Simulation summary

crystal  case  theory  remark  segregation energy at the most stable site, relative to an interstitial site in bulk Rh (negative = favorable segregation) [eV]
Rh (fcc) sigma-3 (111)[1-10] symmetric tilt grain boundary containing H  solute concentration at the boundary of 1 atom/0.75 nm²  RPBE  the same calculation in r2SCAN missed its lab check  0.01